{"formula": "wurtzite manganese(II) sulfide", "xc": "r2SCAN and HSE06", "high-frequency dielectric constant ε∞": 5.02, "lattice contribution to the static dielectric constant": 2.59, "index of refraction (n)": 2.24, "Δn": 0.026, "below-bandgap Fresnel reflectance": 0.147, "electronic polarisability [Å³ per formula unit]": 5.85, "observed": "electronic permittivity 6 (γ), refractive index 2.45 (wurtzite, at 589 nm, mean over directions)"}
{"formula": "AgVP2O7", "sg": "P21/c", "xc": "DFT-HSE06", "high-frequency dielectric constant ε∞": 3.15, "index of refraction (n)": 1.78, "Δn": 0.025, "below-bandgap Fresnel reflectance": 0.078, "electronic polarisability [Å³ per formula unit]": 13.2}